Computed values

TaPd<sub>6</sub>Sn (P4/mmm); r²SCAN (remark: without LO-TO splitting); highest Γ-point phonon frequency: 211 1/cm
In<sub>2</sub>Al<sub>3</sub>GaAs<sub>4</sub>P<sub>2</sub> (Cm), at 1 GPa; PET-OMat-S+D3(BJ) (machine-learned potential) (remark: without LO-TO splitting); highest Γ-point phonon frequency: 395 1/cm
Pd<sub>5</sub>Sn (R32); HSE (remark: without LO-TO splitting); highest Γ-point phonon frequency: 202 1/cm
ZrTe2 (R-3m), -0.5% biaxial strain in the (0001) plane; HSE06+D3(BJ) (remark: without LO-TO splitting); highest Γ-point phonon frequency: 236 1/cm
KTlH<sub>2</sub>Cl<sub>4</sub> (I422); GGA-PBEsol (remark: without LO-TO splitting); highest Γ-point phonon frequency: 978 1/cm
HgY (Pm-3m); LDA (remark: without LO-TO splitting); highest Γ-point phonon frequency: 105 1/cm
NiAs-type titanium(II) sulfide, applied [11-20]–[1-100] shear of +4.5%; vdW-DF2 (remark: without LO-TO splitting); highest Γ-point phonon frequency: 304 1/cm
MgZnSSe (R3m), +3% biaxial strain in (10-10), no Poisson relaxation; GGA-PBEsol (remark: without LO-TO splitting); highest Γ-point phonon frequency: 351 1/cm
Sc2SiGeO7 (Cm), -1.5% biaxial strain in the (001) plane; GGA-PBEsol (remark: without LO-TO splitting); highest Γ-point phonon frequency: 1074 1/cm
Pd<sub>7</sub>Cd (Fm-3m), +1.2% strain applied along the [110] axis; GFN1-xTB (tight binding) (remark: without LO-TO splitting); highest Γ-point phonon frequency: 189 1/cm
Pb<sub>4</sub>SSe<sub>2</sub>Te (P2/m); GGA-PBEsol (remark: without LO-TO splitting); highest Γ-point phonon frequency: 163 1/cm
Cd<sub>2</sub>Zn<sub>3</sub>Se<sub>3</sub>Te<sub>2</sub> (R3m), +0.5% equibiaxial strain in (11-20); r²SCAN (remark: without LO-TO splitting); highest Γ-point phonon frequency: 228 1/cm
Ga<sub>6</sub>PAs<sub>5</sub> (P3m1); PET-MAD-S 1.6+D3(BJ) (machine-learned potential) (remark: without LO-TO splitting); highest Γ-point phonon frequency: 361 1/cm
Sr<sub>3</sub>ZnN (Pm-3m); SevenNet-0 (machine-learned potential) (remark: without LO-TO splitting); highest Γ-point phonon frequency: 217 1/cm
LaYSeS (R3m); GGA-PBEsol (remark: without LO-TO splitting); highest Γ-point phonon frequency: 296 1/cm
NbMo4Pt2Al (P-4m2); MACE-MPA-0 (machine-learned potential) (remark: without LO-TO splitting); highest Γ-point phonon frequency: 359 1/cm
BaSrCrTaO<sub>6</sub> (F-43m); GGA-PBEsol (remark: not the ground state; without LO-TO splitting); highest Γ-point phonon frequency: 810 1/cm
LuOsSi<sub>3</sub> (I4mm); optPBE-vdW (remark: without LO-TO splitting); highest Γ-point phonon frequency: 422 1/cm
TiIrGa<sub>5</sub> (P4/mmm); PET-OMat-S (machine-learned potential) (remark: without LO-TO splitting); highest Γ-point phonon frequency: 240 1/cm
CoMn3B2 (Fmm2); r²SCAN (remark: without LO-TO splitting); highest Γ-point phonon frequency: 586 1/cm
AgCuZnAl (F-43m); GGA-PBEsol (remark: without LO-TO splitting); highest Γ-point phonon frequency: 244 1/cm
Heusler ScCo<sub>2</sub>Sn, +1.5% equibiaxial strain in (001); GGA-PBEsol (remark: without LO-TO splitting); highest Γ-point phonon frequency: 271 1/cm
Li2Ga2Se3Te (C2); r²SCAN (remark: without LO-TO splitting); highest Γ-point phonon frequency: 338 1/cm
CoNi<sub>2</sub>Ga<sub>3</sub> (P4/mmm); r²SCAN (remark: without LO-TO splitting); highest Γ-point phonon frequency: 239 1/cm